Compound & Symmetry & lab value & Functional & Zero-frequency electronic refractive index & Optical dielectric constant & Refractive index at 589 nm & Δn(λ → ∞) & Birefringence at 589 nm & Reciprocal dispersive power \\
\hline
LiCdMoF$_{6}$ & P$\bar{3}$1c & - & r2SCAN+U shifted to the HSE06 gap & 1.58 & 2.49 & 1.59 & 0.018 & 0.019 & 54 \\
oxygen (O) & P4$_{2}$/mnm & O2 (solid): refractive index = 1.25 (4 K) & r2SCAN+rVV10 shifted to the HSE06 gap & 1.47 & 2.15 & 1.49 & 0.052 & 0.032 & 27 \\